Simulation summary

LuThTaO6 (Cm) by r2SCANh => calculated smallest valence-to-conduction band separation at the same k-point 4.50 eV, calculated density 9.77 g/cc, decomposition energy (negative if stable) 198 meV atom⁻¹
La2NiSnTe (P63/mmc) by DFT-r2SCAN => G 30 GPa, Young's modulus 77 GPa